Calculated properties

| Compound | Symmetry | Theory | Remark | Result |
|---|---|---|---|---|
| LiFeF4 | I41/amd | DFT (PBE) | not the ground state | lattice parameter a 6.385 Å; unit cell dimension c 6.901 Å; density ρ 3.276 g/cm^3; average distance from each atom to its closest neighbor 1.868 Å; smallest first-neighbour distance of fluorine 1.863 Å; longest F–neighbour distance in the first coordination sphere 1.898 Å |
| MgScYO4 | Aem2 | DFT (PBE) | - | lattice parameter a 5.458 Å; cell length b 5.510 Å; unit cell dimension c 11.46 Å; density ρ 4.283 g/cm^3; average distance from each atom to its closest neighbor 2.018 Å; smallest first-neighbour distance of oxygen 1.960 Å |